DFT results

When CaSn2Te3 (space group No. 164) is calculated with hybrid DFT (HSE06), the calculated lowest direct bandgap is 0.949 eV and the hole conductivity effective mass (directional harmonic mean) is 0.148 m_e.

We ran HSE12 on KLi2SbSe4(100) surface (space group No. 121) (slab thickness = 3.5 Å) and found that its calculated lowest direct bandgap is 3.170 eV.